compound & case & theory & remark & result \\
\hline
Si(100)-(2×1):H,OH with one of each on every dimer and all OH along the same edge of the row & Cl atom (in Cl3Sn; bonded to Sn; accepting an H bond from O; one of 3 alike) of reacted SnCl4 (split into Cl3Sn (on Si) and Cl (on Si)), coverage 0.85 per nm² & PBEsol ΔSCF on r2SCAN+rVV10 geometries & its lab check passed, but had no case like this; the surface is metastable, as it has a lower form; other products may be lower & Cl 2p3/2 core-level binding energy (CLBE, from the surface's pre-adsorption vacuum level, aligned to one measured peak) 203.35 eV \\
clean p(2×2)-reconstructed Si0.5Ge0.5(100) surface with asymmetric dimers & Cl atom (bonded to Mo) of intact adsorbed MoO2Cl2, coverage 0.82 per nm² & HSE06 ΔSCF on r2SCAN+rVV10 geometries & its lab check passed, but had no case like this; one random arrangement of the alloy; at best metastable, as a reacted form is lower; less sure, as electrons probably drifted into a level that the hole pulls down & Cl 2p3/2 core-level binding energy (CLBE, from the surface's pre-adsorption vacuum level, aligned to one measured peak) 203.38 eV \\
bare monoclinic HfO2(001) & Cl atom (in Cl4Ta; bonded to Ta, and to Hf of the surface; one of 2 alike) of reacted TaCl5 (split into Cl4Ta (on Hf and O) and Cl (on Hf)), coverage 0.95 per nm² & PBEsol ΔSCF on r2SCAN+rVV10 geometries & its lab check passed, but had no case like this; the surface is metastable, as it has a lower form; other products may be lower & Cl 2p3/2 core-level binding energy (CLBE, from the surface's pre-adsorption vacuum level, aligned to one measured peak) 204.65 eV \\
pristine rhodium (111) substrate & Cl atom (bonded to 3 Rh of the surface; one of 2 alike) of reacted GaCl3 (split into ClGa (on Rh) and 2 × Cl (on Rh)), coverage 1.01 per nm² & RPBE ΔSCF on r2SCAN+rVV10 geometries & its lab check passed, but had no case like this; other products may be lower & Cl 2p3/2 core-level binding energy relative to EF (calibrated against one experimental peak) 198.70 eV \\